W2CuGa in No. 47 by DFT-LDA (remark: doubtful: it includes the strain energy of another functional's geometry) => formation energy from the elements 0.3 eV per atom